Calculations on Pt on Ga's site in InGaZnO4 [P2/m] (Ga and Zn ordered in rows, charge +2, spin 1/2, about C1 symmetry, nucleus: Pt with 5 O at 1.85 to 2.03 Å, part of the defect and with the most spin) with DD-PBE0 on HSE06 geometries (remark: transition-metal guests' couplings missed their lab check; the orbital term is left out, and may be large) yield a ¹⁹⁵Pt dipolar hyperfine constant A_dip (A∥ = A_iso + 2A_dip) of -256 MHz.

Calculations on a Pt substitutional on Zn in zinc oxide (ZnO) (charge +1, spin 1/2, about Cs symmetry, nucleus: Pt with 5 O at 2.03 to 2.21 Å, part of the defect and with the most spin) with r2SCAN on HSE06 geometries (remark: transition-metal guests' couplings missed their lab check; the orbital term is left out, and may be large; in a test radical the isotropic part was over 25% off the all-electron value) yield a ¹⁹⁵Pt dipolar hyperfine constant A_dip (A∥ = A_iso + 2A_dip) of 197 MHz.